Calculated properties

When tetrataenite (NiFe) (+5.4% [110]/[001] shear strain) is calculated with EAM (force field), the lowest optical phonon at the zone centre (negative if imaginary) is 289.2 cm⁻¹.

When Al3PAs2 [Imm2] is calculated with DFT (LDA), the lowest optical phonon at the zone centre (negative if imaginary) is 93.76 cm⁻¹, the mean electronic relative permittivity is 9.096 and the long-wavelength refractive index (mean over directions) is 3.016.

We ran DFT-PBE on marcasite-type OsP2 [Pnnm] (+0.8% [010] uniaxial strain) and found that its lowest optical phonon at the zone centre (negative if imaginary) is 151.3 cm⁻¹.

We ran WC on Sn2SSe [P4/mmm] (+0.8% uniaxial strain along [100]) and found that its lowest optical phonon at the zone centre (negative if imaginary) is -57.60 cm⁻¹.